Computed values

Within r2SCAN+rVV10, Al dopant on the Hf site at the 180° (010) domain wall in orthorhombic Pca2_1 Hf<sub>0.5</sub>Zr<sub>0.5</sub>O<sub>2</sub> (with the tetragonal pattern kept and the polar layers in register, cations ordered in planes that alternate along c, at +1% biaxial strain across the polar axis, charge -1, defect at (0, 0, 0) of the non-polar parent's cell, one defect per 53 Å² of wall) is found to have a minimum Al bond length at the lowest-energy domain-wall site of 1.82 angstrom, a Bader charge of Al at its most stable site at the domain wall of 2.58 e, a shortest bond length of Al in the energetically favoured domain of 1.89 angstrom and a Bader atomic charge of Al in the domain where it is most stable of 2.59 e.